{"formula": "surface reaction SiH3OC(CH3)(CHC(CH3)(O))_ads → acac_ads + SiH3_ads on Rh(211)", "case": "acac: acetylacetonate", "xc": "rev-vdW-DF2", "remark": "this method missed its lab check; the path may rise further; it probably has a faster way to split; only an estimate, as no saddle converged; further bonds break past the saddle", "transition-state level on the energy profile, with the gas-phase reactant as zero [eV]": -2.23}
{"formula": "bare Cu(111)", "case": "ordered monolayer of the thiol C2H6S (R-SH → RS* + ½ H2, R = ethyl), 4.55 molecules per nm², 1 per cell", "xc": "rev-vdW-DF2", "remark": "not checked against measurements; without the metal adatoms that real thiolates bind", "per-molecule reaction energy ΔEr (from the uncoated surface and gaseous reactant, ΔEr < 0 favorable) [eV]": -1.20, "SAM formation energy per area vs the unfunctionalized surface and gas-phase precursor (favorable when negative) [eV/nm²]": -5.5}
{"formula": "gas-phase dissociative electron attachment e⁻ + V(NEtMe)4 → V(NEtMe)3⁻ + NEtMe", "xc": "PBE0-D3(BJ)//ωB97X-D3(BJ)", "remark": "not checked against measurements", "0 K thermochemical limit for the reaction [eV]": 2.14}
{"formula": "gas-phase reaction Sb(NEt2)3 → Sb(NEt2)2 + NEt2", "xc": "a collision-limit estimate on r2SCAN-D4//PBE0-D3(BJ)", "remark": "not checked against measurements", "log10 of an upper bound on the high-pressure rate constant in s⁻¹ at 200 °C": -0.9, "log10 of an upper bound on the high-pressure rate constant in s⁻¹ at 300 °C": 2.9, "log10 of an upper bound on the high-pressure rate constant in s⁻¹ at 400 °C": 5.6}
{"formula": "amorphous In-Ga-Zn oxide (In:Ga:Zn = 1:2:1)", "case": "In atom (neighbours O at 2.01, 2.18, 2.25, 2.49 and 2.58 Å; H at 1.82 Å; nearest metal In at 3.04 Å; 1.82 Å from the defect) at an O vacancy holding two H (charge 0; as two H on metals; the missing O was bonded to 3 In; nearest metals In at 2.1 Å, In at 2.1 Å, In at 2.1 Å, Ga at 3.2 Å and Zn at 3.7 Å)", "xc": "DFT (r2SCAN)", "remark": "such values missed their lab check, which had only other elements; a learned potential made the glass", "¹¹⁵In NQCC (C_Q) [MHz]": -437, "ηQ": 0.51}
{"formula": "aqueous cleavage of the Si-N bond of Si(NH2)2-NH in the ring Si(NH2)2NH(SiH2NH)2 (a cluster model of silicon nitride) by F⁻", "case": "1 M etchant, 3 more waters treated explicitly, associative channel", "xc": "ωB97M-V/SMD//B3LYP-D4", "remark": "this method missed its lab check; in ωB97M-V/SMD it lies below a neighboring minimum, so is no barrier from that side", "ΔG_TS1 relative to the sum of the isolated reactants (Si–F bond making, T = 25 °C) [kJ mol⁻¹]": 49.6}
{"formula": "c-BN", "case": "titanium replacing boron", "xc": "r2SCAN with HSE06 band edges", "remark": "this method missed its lab check on levels", "E_ZPL (hole capture, initial charge 0) [eV]": 3.65, "Franck–Condon shift for hole capture at charge 0 [eV]": 0.51, "avg. phonon energy (h⁺ capture at q = 0) [meV]": 127, "lower bound on the HR factor for hole capture at charge 0": 4.0, "classical activation energy for non-radiative capture of a hole by the defect with charge 0 [eV]": 4.87, "luminescence band width at 300 K for capture of a hole by the defect with charge 0 [eV]": 0.60}
{"formula": "bare Ru(0001)", "case": "reaction Ru(EtCp)(NC4H4) → Ru(EtCp)* + NC4H4* (Ru(EtCp)(NC4H4) = (ethylcyclopentadienyl)(pyrrolyl)ruthenium), 1.01 nm² cell", "xc": "RPBE//r2SCAN+rVV10", "remark": "not checked against measurements", "energy of the adsorbed products relative to the separated reactants [eV]": -1.09}
{"formula": "amorphous Si3N4 with 4.3 NH2 and 4.3 NH per nm²", "case": "MoO2Cl2 adsorbed on a full inhibitor layer of phenol (bound by phenol → C6H5O* + H*; 1.7 per nm²), 1.16 nm² cell, gas at 10 Pa", "xc": "transition-state theory on optB88-vdW//r2SCAN+rVV10", "remark": "not checked against measurements; one patch of a glass that a learned potential made; the slab has a lower form; with estimated vibrations", "base-10 logarithm of the equilibrium fractional coverage of the intact adsorbate at 400 °C, without reactions": -2.8}
{"formula": "amorphous InGaZnO4 quenched at 3 K/ps", "case": "Zn atom (neighbours O at 1.92, 2.13 and 2.14 Å; H at 1.64 Å; nearest metal In at 2.95 Å; 1.64 Å from the defect) at an O vacancy holding one H (charge +1; as H on metal; the missing O was bonded to 1 In, 1 Ga and 2 Zn; nearest metals Zn at 1.8 Å, In at 2.2 Å, Zn at 2.3 Å, Zn at 3.0 Å and Ga at 3.1 Å)", "xc": "HSE06 ΔSCF on r2SCAN geometries", "remark": "not checked against measurements; a learned potential made the glass; without the cell's charged background, about 0.2 eV higher per unit of positive charge", "Zn 2p BE shift vs. mean Zn BE of the defect-free film [eV]": 0.28}
{"formula": "Ir on Ta's site in amorphous Ta4N5", "case": "mean over sites", "xc": "DFT (r2SCAN)", "remark": "a learned potential made the glass", "Bader charge on the Ir atom [e]": -0.09, "VB(Ir) [Å^3]": 18.7, "local moment on the Ir atom [μ_B]": 0.0, "NN distance around Ir [angstrom]": 2.04}
{"formula": "hydrogenated amorphous silicon carbide (SiC:H) with 42% H (modelled as Si40C44H60)", "case": "reaction Si-CH3 + HF → Si-F + CH4 of one molecule with one Si-CH3 bond, at one 1.88 Å bond picked for a low transition state, with the attacked Si bonded to 2 C and 2 Si, and the leaving C to 3 H and 1 Si at angles of 108°, 109° and 114° to the bond", "xc": "r2SCAN+rVV10", "remark": "not checked against measurements; the glass is a bond-switching model", "E(pre-reaction complex) − E(empty glass) − E(free molecule) [eV]": -0.23}
{"formula": "AlCo", "sg": "#221", "case": "free-standing [100] NW (diameter 0.96 nm), wire stoichiometry Al9Co9, 18 atoms in the 1D unit cell, temperature 300 K, axial current flow", "xc": "RPBE on rescaled PBEsol geometries", "remark": "not checked against measurements", "Sharvin conductance [G₀]": 6.60, "ballistic conductance per unit area [×10¹⁵ S/m²]": 0.689, "ratio of ballistic conductance per cross-sectional area to that of the bulk": 1.47, "conductivity relative to bulk at the same constant relaxation time": 1.07, "percentage of ballistic conductance carried by majority-spin electrons [%]": 53}
{"formula": "AlH2(hfac) adsorbed on Al-terminated θ-CuAl2(001)", "case": "hfac: hexafluoroacetylacetonate", "xc": "optB88-vdW//rev-vdW-DF2", "remark": "the same calculation in rev-vdW-DF2 missed its lab check", "surface binding energy of the adsorbate, Eb (negative if bound) [eV]": -2.96, "ΔEf (vs. Al(s), H2O(g), CH4(g), HF(g), H2(g)) [eV]": 5.36}
{"formula": "4H-SiC", "sg": "#186", "case": "vacancy–magnesium complex (V_C–Mg_Si), 4H polytype, charge -1, spin 1/2, on the hexagonal site of C and the quasi-cubic site of Si, about Cs symmetry, nucleus: Si with 4 C at 1.88 to 1.89 Å, 3.03 Å from the atom with the most spin, mean of 2 alike", "xc": "r2SCAN on HSE06 geometries", "integrated spin magnetization in the atom's Voronoi volume [electrons]": 0.016}
{"formula": "gaseous Mo(O)H2", "case": "name: dihydridooxomolybdenum", "xc": "binary-encounter-Bethe (BEB) theory on Hartree-Fock orbitals with an ωB97M-V threshold", "remark": "not checked against measurements; Hartree-Fock's electronic state may differ from DFT's", "Maxwellian-averaged ionization rate coefficient at an electron temperature of 2 eV [m³/s]": 1.6e-16, "Maxwellian-averaged ionization rate coefficient at an electron temperature of 3 eV [m³/s]": 1.3e-15, "Maxwellian-averaged ionization rate coefficient at an electron temperature of 5 eV [m³/s]": 8.9e-15, "Maxwellian-averaged ionization rate coefficient at an electron temperature of 10 eV [m³/s]": 4.6e-14}